Formula, Symmetry, System, Method, Result
YSc2N3, P-3m1, -, DFT-PBE, bulk elastic modulus 182 GPa
ScVSi2S2, P4mm, -, DFT-PBEsol, average DOS within approximately ±0.2 eV of the Fermi level 0.475 states/eV per atom
ScAlN2, R-3m, biaxially strained by -0.5% in the (10-10) plane, MACE-MPA-0 (machine-learned potential), mean atomic volume 10 Å^3/atom
Sr2HfGeO6, Fm-3m, -, DFT (r2SCAN), me* 0.44 m_0
Ni3CuAl4, R-3m, biaxially strained by +1% in the (0001) plane, DFT-PBE, calculated band gap 0.0 eV
Sr3SnTi2O9, Cmmm, -, PBE+U, calculated band gap 3.0 eV
MoSn3S8, R-3m, biaxially strained by +1% in the (0001) plane, DFT-PBE, average DOS within approximately ±0.4 eV of the Fermi level 0.478 states/eV per atom; elastic strain energy 0.983 meV per atom; ⟨σ∥⟩ (tension positive) 0.664 GPa
TaCr2CN2, Amm2, -, DFT-PBEsol, magnetization M 0.1 μB per atom